{"formula": "triclinic Li9V5Si2O16", "sg": "P-1", "xc": "r2SCAN+U", "calculated minimum direct energy gap [eV]": 1.34}
{"formula": "triclinic MgMn8Si10O30", "sg": "P1", "xc": "HSE", "calculated minimum direct energy gap [eV]": 0.59}
{"formula": "monoclinic C7H7N2SBr", "sg": "C2/c", "xc": "HSE", "calculated minimum direct energy gap [eV]": 4.41}
{"formula": "oldhamite (calcium monosulfide)", "measured": "smallest direct gap = 5.3 eV", "xc": "HSE", "calculated minimum direct energy gap [eV]": 4.30}